Calculated properties

r²SCAN+U+rVV10 gives trigonal V2MoSe4S2 (space group #156) (remark: has imaginary modes; without LO-TO splitting) a top optical phonon of 454 cm-1. DFT-r2SCAN gives monoclinic BaCa(BO3)F (space group #8) a strongest Raman line of 189 cm-1, a strongest Raman line percent of area of 14, a strongest Raman line efficiency of 14 ×10⁻⁹ per cm per sr, a total Raman efficiency of 100 ×10⁻⁹ per cm per sr and a mean electronic permittivity of 2.81. DFT-r2SCAN predicts that orthorhombic PdAs2O6 (space group #53) has a static permittivity of 5.8. r²SCAN with spin–orbit coupling predicts that p-type transport in orthorhombic bismuth indium sulfide Bi3InS6 (space group #36) (remark: The undoped crystal's own electrons and holes change the coefficient by 10 μV/K or more up to 10¹⁸ per cm³ at 900 K, and the second set's often at heavier doping and lower temperature too. Those values hang on the gap, and on giving electrons and holes the same relaxation time. r2SCAN usually makes a gap too narrow. HSE06 gives these bands a gap of 1.46 eV) has a Seebeck coefficient at 600 K (doping 1e+18 per cm³) of 765 μV/K, a Seebeck coefficient at 600 K (doping 1e+19 per cm³) of 567 μV/K, a Seebeck coefficient at 600 K (doping 1e+20 per cm³) of 368 μV/K and a Seebeck coefficient at 600 K (doping 1e+21 per cm³) of 169 μV/K. r²SCAN+U predicts that AgNiInF6 (space group P-31c) (at 300 K) has a frequency below which heat is carried in 100 nm grains (50%) of 47 cm-1 and a frequency below which heat is carried in 100 nm grains (90%) of 184 cm-1. r²SCAN+rVV10 predicts that orthorhombic RhOF (space group #59) (at 600 kelvin) has a lattice thermal conductivity within one 100 nm grain (a) of 37 W/(m K), a lattice thermal conductivity within one 100 nm grain (b) of 15 W/(m K) and a lattice thermal conductivity within one 100 nm grain (c) of 1.9 W/(m K). DFT-r2SCAN predicts that Ag2CdO4 (space group I41/amd) (remark: without LO-TO splitting) has a top optical phonon of 606 cm-1. DFT-r2SCAN gives orthorhombic bismuth scandium molybdenum oxide BiSc2MoO8 (space group #65) a nearest neighbours (Mo–O) of 1.92 Å, a nearest neighbours (Sc–O) of 2.07 Å and a nearest neighbours (Bi–O) of 2.12 Å. DFT-r2SCAN gives CaAl2C2 (space group P-3m1) an isochoric specific heat at 298 K of 0.758 J/(g K). DFT-r2SCAN gives cubic V4SiTe4S4 (space group #216) a rms displacement along one axis at 298 K (V) of 0.091 Å, a rms displacement along one axis at 298 K (Si) of 0.085 Å, a rms displacement along one axis at 298 K (Te) of 0.089 Å and a rms displacement along one axis at 298 K (S) of 0.097 Å. DFT-r2SCAN gives BaC4O4 (space group I4/mcm) a nearest neighbours (C–O) of 1.25 Å and a nearest neighbours (Ba–O) of 2.77 Å. DFT-r2SCAN predicts that monoclinic thallium copper neptunium sulfide Tl2Cu2NpS4 (space group #12) has a rms displacement at 298 K (Np, a) of 0.082 Å, a rms displacement at 298 K (Np, b) of 0.079 Å, a rms displacement at 298 K (Np, c) of 0.105 Å, a rms displacement at 298 K (S, a) of 0.103 Å, a rms displacement at 298 K (S, b) of 0.104 Å and a rms displacement at 298 K (S, c) of 0.114 Å.